| crystal | space group | case | theory | result |
|---|---|---|---|---|
| AgLiS2Zn | No. 119 | on the lattice of KLiZnS2 | PBE | theoretical band gap 0.4 eV |
| S5TeZn6 | No. 156 | - | SevenNet-l3i5 (machine-learned potential) | elastic constant C44 16.87 GPa; Poisson's ratio (Hill average) 0.346; longitudinal speed of sound in a polycrystal 4.606 km/s; transverse speed of sound in a polycrystal 2.236 km/s; elastic Debye temperature 268.1 K |